We ran transition-state theory on rev-vdW-DF2//r2SCAN+rVV10 on the reaction O-TaCl2(OH)2* + H2O → O-TaCl(OH)3* + HCl (co-reactant's ligand exchange; following O-H* + TaCl5 → O-TaCl4* + HCl and then O-TaCl4* + H2O → O-TaCl3(OH)* + HCl and then O-TaCl3(OH)* + H2O → O-TaCl2(OH)2* + HCl; the grafted Ta is bonded to one O and one OH of the surface) on low-cristobalite SiO2(101) carrying 4.9 single (Q³) SiOH groups per 100 Å² (1.63 nm² cell) (remark: r2SCAN+rVV10 missed its lab check on barriers; the products lie above the transition state; the saddle may be that of another motion) and found that its log10 of the gas-surface reaction rate per available site (s⁻¹) at a reactant partial pressure of 1 Torr and 100 °C is 1.7, its log10 of the gas-surface reaction rate per available site (s⁻¹) at a reactant partial pressure of 1 Torr and 200 °C is 1.8, its log10 of the gas-surface reaction rate per available site (s⁻¹) at a reactant partial pressure of 1 Torr and 300 °C is 1.9, its log10 of the gas-surface reaction rate per available site (s⁻¹) at a reactant partial pressure of 1 Torr and 400 °C is 1.9, its log10 of the first-order rate constant in s⁻¹ for barrier crossing from the adsorbed state at 100 °C is 3.2 and its log10 of the first-order rate constant in s⁻¹ for barrier crossing from the adsorbed state at 200 °C is 5.3.
When the etch step (*Si)(*SiH)Si(OH)2 + H2O(g) → (*Si)Si(OH)3 + *SiH2 (H2O breaking the Si-Si chain bond; once the site has reacted with 1 H2O) on Si(110) with a monolayer of H (one on each outermost Si atom) (1.25 nm² cell) is calculated with transition-state theory on RPBE//r2SCAN+rVV10 (remark: r2SCAN+rVV10 missed its lab check on barriers), the log10 of the forward rate per vacant site (s⁻¹) from the gas at a reactant partial pressure of 1 Torr and 25 °C is -25.4, the log10 of the forward rate per vacant site (s⁻¹) from the gas at a reactant partial pressure of 1 Torr and 250 °C is -13.7, the log10 of the forward rate per vacant site (s⁻¹) from the gas at a reactant partial pressure of 1 Torr and 600 °C is -7.3 and the base-10 logarithm of the first-order rate constant in s⁻¹ for reaction of the adsorbed reactant at 25 °C is -17.7.
We ran transition-state theory on rev-vdW-DF2//r2SCAN+rVV10 on the etch step (*Ge)(*GeH)2GeH + CF2(g) → (*Ge)(*GeH)GeH-CF2-*GeH (CF2 inserting into the Ge-Ge chain bond) on Ge(110) with a monolayer of H (one on each outermost Ge atom) (1.36 nm² cell) (remark: r2SCAN+rVV10 missed its lab check on barriers; a barrierless path may exist) and found that its log10 of the forward rate per vacant site (s⁻¹) from the gas at a reactant partial pressure of 1 Torr and 25 °C is -6.2, its log10 of the forward rate per vacant site (s⁻¹) from the gas at a reactant partial pressure of 1 Torr and 250 °C is -2.9, its log10 of the forward rate per vacant site (s⁻¹) from the gas at a reactant partial pressure of 1 Torr and 600 °C is -1.0 and its base-10 logarithm of the first-order rate constant in s⁻¹ for reaction of the adsorbed reactant at 25 °C is 1.9.